Ruddlesden-Popper Sr5Ti4O13 with 1 Sr replaced by Ca per 2 formula units, σ = 0, SG P1, aristotype RP axes, a ≤ b by DFT-LDA (remark: the same calculation in PBEsol on the r2SCAN+rVV10 structure missed its lab check) -> optical permittivity along a 5.87, optical permittivity along b 5.88, optical permittivity along c 5.69